Calculated properties

[RPBE//rev-vdW-DF2] the reaction Ru(Me-amd)* → Ru* + Me-amd* on Ru(10-15), Me-amd: N,N'-dimethylacetamidinate (remark: no saddle was found on the path): activation energy along the proposed path, from the adsorbed reactant = 0.13 eV
[RPBE//rev-vdW-DF2] dissociation of adsorbed Mo(cyclo[CCHCHCHCHCH]) into Mo* and cyclo[CCHCHCHCHCH]* on Mo(111) (remark: no saddle was found on the path): activation energy along the proposed path, from the adsorbed reactant = 1.26 eV